DFT results

Q: What does HSE06 give for the (100) surface of CaAgCuSi2 [I-4m2] (8.2 Å film)?
A: The DOS near E_F (about ±0.2 eV) is 0.250 states/eV per atom.